Calculations on N interstitial in an Ru(0001)-electroded amorphous Al2O3 stack (interface #1, 1.1 Å from the electrode's outermost atomic layer, 10.5×10¹³/cm²) with LAK (remark: one site in one model; not checked against measurements) yield a formation energy at the Fermi energy of the electrode, using the N2 molecule as the chemical potential reference of -0.79 eV.